First-principles data

We ran HSE on ZnHgTe2 [Cm] and found that its calculated E<sub>g</sub> is 0.75 eV.
When the (100) surface of Rh2Pt [Pnma] (10.8 Å film) is calculated with HSE12s, the calculated E<sub>g</sub> is 0.00 eV.
We ran sX-LDA on the (1 1 0) face of PdRb<sub>2</sub>Cl<sub>3</sub>I [Amm2, #38] (8.2 Å thick film) and found that its calculated E<sub>g</sub> is 2.30 eV.
When RuCu<sub>8</sub> intermetallic [C2/m, #12] is calculated with HSE, the calculated E<sub>g</sub> is 0.00 eV.
When HfSnSe4 [P21/m] is calculated with HSE06+D3, the calculated E<sub>g</sub> is 1.31 eV.
We ran LDA on the (10-10) surface of LaScP2 [R-3m] (11.5 Å film) and found that its calculated E<sub>g</sub> is 0.00 eV.
We ran r²SCAN on Be2GeSiP4 [I-4] and found that its calculated E<sub>g</sub> is 1.10 eV.
When the (11-20) face of vanadium iron antimonide VFeSb [P6<sub>3</sub>/mmc, #194] (6.5 Å thick film) is calculated with PBEsol+DMFT, the calculated E<sub>g</sub> is 0.00 eV.
When the (110) surface of IrPt8 [I4/mmm] (17.6 Å film) is calculated with r²SCAN, the calculated E<sub>g</sub> is 0.00 eV.
When the (11-20) surface of PtPd [P-6m2] (6.8 Å film) is calculated with HSE12, the calculated E<sub>g</sub> is 0.00 eV.
When the indium phosphide InP [P4<sub>2</sub>/mnm, #136] is calculated with HSE, the calculated E<sub>g</sub> is 1.51 eV. As measured, InP (cubic, F-43m) has a band gap of 1.34 eV (293 K).
We ran HSE on the (010) surface of MnBiSe2Br [Pnma] (8.0 Å film) (remark: not the ground state) and found that its calculated E<sub>g</sub> is 2.23 eV.
We ran HISS+SOC on a (110) surface slab of YPdNiIn intermetallic (≈9-Å-thick layer) and found that its calculated E<sub>g</sub> is 0.00 eV.
We ran rMS-RPBEl on TaRhNiCu [I-4m2] and found that its calculated E<sub>g</sub> is 0.00 eV.
We ran N12-SX on 2H delafossite AlCuO<sub>2</sub> and found that its calculated E<sub>g</sub> is 3.55 eV.
We ran GGA-PBEsol on the (001) surface of Fe3Si4 [C2/m] (4.4 Å film) and found that its calculated E<sub>g</sub> is 0.00 eV.
We ran BLYP on the (1 0 0) face of yttrium scandium telluride YScTe [P4/nmm, #129] (12.6 Å thick film) and found that its calculated E<sub>g</sub> is 0.00 eV.
We ran HSE on the (0 1 0) face of molybdenum nickel boride MoNiB<sub>2</sub> [P2<sub>1</sub>/m, #11] (6.0 Å thick film) and found that its calculated E<sub>g</sub> is 0.00 eV.
When Ti<sub>2</sub>NiZn<sub>5</sub> intermetallic [I4/mmm, #139] is calculated with PBEsol+SOC, the calculated E<sub>g</sub> is 0.00 eV.
We ran HSEsol on a sheet of Cr2Se2ClI [Pmm2] (1 layer) and found that its calculated E<sub>g</sub> is 0.92 eV.
We ran HSE12+SOC on the (1 1 0) face of Ta<sub>4</sub>Rh intermetallic [I4/m, #87] (10.1 Å thick film) and found that its calculated E<sub>g</sub> is 0.00 eV.
When the (001) surface of V7W2Mo2 [C2/m] (17.1 Å film) is calculated with optPBE-vdW, the calculated E<sub>g</sub> is 0.00 eV.
When the (11-20) face of AuHf<sub>4</sub>GeN<sub>2</sub> [P-6m2, #187] (8.0 Å thick film) is calculated with r²SCAN+SOC, the calculated E<sub>g</sub> is 0.00 eV.
We ran MS0 on a sheet of YHBrI [P-3m1] (1 layer) and found that its calculated E<sub>g</sub> is 3.94 eV.
We ran GGA-PBEsol on MnRu<sub>2</sub>Sn intermetallic [Fm-3m, #225] (remark: not the ground state) and found that its calculated E<sub>g</sub> is 0.00 eV.
When the (1 1 0) face of gallium aluminum nitride GaAl<sub>4</sub>N<sub>5</sub> [I4/m, #87] (4.6 Å thick film) is calculated with HSE, the calculated E<sub>g</sub> is 2.58 eV.
When MgCaS<sub>2</sub>O<sub>8</sub> [P-3m1, #164] is calculated with DD-r²SCANH, the calculated E<sub>g</sub> is 10.32 eV.
We ran GAM on the nickel tin antimonide Ni<sub>3</sub>Sn<sub>2</sub>Sb<sub>2</sub> [Cm, #8] and found that its calculated E<sub>g</sub> is 0.00 eV.
When Mg6Sb2N [Fm-3m] is calculated with HSE, the calculated E<sub>g</sub> is 0.00 eV.
We ran LDA on Pb4CdSe3Te2 [C2/m] and found that its calculated E<sub>g</sub> is 0.46 eV.
When As<sub>2</sub>S<sub>2</sub>O [C2, #5] is calculated with r²SCAN+D3(BJ) (remark: doubtful: it relaxed to a cell whose proportions differ from the given one's by over 8%), the calculated E<sub>g</sub> is 2.02 eV.
When Ti<sub>3</sub>Co intermetallic [C2/m, #12] is calculated with r²SCAN, the calculated E<sub>g</sub> is 0.00 eV. When Ti3Co (phase not stated) is measured, the band gap is 0 eV (a metal, no gap).